{"compound": "Ti-Nb compound Ti5Nb", "space_group": "#65", "method": "DFT-r2SCAN", "net magnetic moment μ [μ_B/atom]": 0.00}
{"compound": "TaMnPt2", "space_group": "I4/mmm", "method": "DFT-r2SCAN", "net magnetic moment μ [μ_B/atom]": 0.00}